Within OFR2, Mn5Si (Cmmm) (at 8 GPa) is found to have a net moment of 0.49 μB/atom.

HgMn3S2Te2 (R3m, no. 160) (on the lattice of HgZn3S2Te2) was studied in DFT (PBEsol), where its net moment equals 1.75 μB/atom.

Na2MnSnCl6 (R3) was studied in DFT (PBEsol), where its net moment equals 0.50 μB/atom.

Within SCAN, Co2Si (Fm-3m, no. 225) (remark: doubtful) is found to have a net moment of 0.00 μB/atom.

YbNi4Au (F-43m, no. 216) was studied in HSE06 hybrid DFT, where its net moment equals 0.39 μB/atom.

Within TM, Fe2Si (P-3m1, no. 164) (+0.5% biaxial strain in the (0001) plane) is found to have a net moment of 0.67 μB/atom.

PrRhSi (P4/nmm, no. 129) was studied in PBEsol+SOC, where its net moment equals 0.75 μB/atom.

MnGa2O4 (P-3m1) was studied in rVV10 (remark: not the ground state), where its net moment equals 0.68 μB/atom.